Computed values

Within LAK on r²SCAN geometries, an O atom (bonded to 3 Ga; 2.80 Å from the defect) at an O vacancy holding one H (charge -1; as H on metal; the missing O was bonded to 3 Ga; nearest metals Ga at 1.4 Å, Ga at 1.5 Å, Ga at 2.6 Å, Ga at 2.8 Å and Ga at 3.4 Å) in Ga2O3 (amorphous) (remark: such values missed their lab check; a learned potential made the glass; the structure isn't a minimum in HSE06; metals trap two of the electrons) is found to have a ¹⁷O C_Q of 6.38 MHz.